With HISS, we obtain for RbK₂LaI₆ [R3] a calculated maximum bandgap in the neighbourhood of the Fermi energy of 5.139 eV and a calculated energy gap between occupied and unoccupied states of 5.139 eV.
With HSE06, we obtain for Ga₂SiS [I4̄2d] a bulk modulus B of 72 GPa.
Calculations on a (001) slab of Sc₂TaNbGe₂ (about 15 Å thick) with PBEsol+SOC yield a work function of 2.73 eV.
With MS0, we obtain for MoRh(110) [P4/mmm] (7.7 Å film) a work function of 4.50 eV.